| Crystal | Symmetry | Method | Remark | Calculated electronic band gap [eV] | observed |
|---|---|---|---|---|---|
| ZnTa2O6 | No. 136 | HSE06 hybrid DFT | - | 4.51 | ZnTa2O6 (Pbcn): band gap 4.36 eV |
| Pr2AgAu | No. 11 | r2SCAN meta-GGA | 4f levels left out | 0.00 | - |